DFT results

## Sc3GaN4 (010) (C2/m), 7.8 Å slab
rev-vdW-DF2 results
E_vac − E_CBM: 3.18 eV

## ZnSiO3 (R3m), (11-20) surface, 9.4 Å film
GGA-PBEsol results
E_vac − E_CBM: 4.08 eV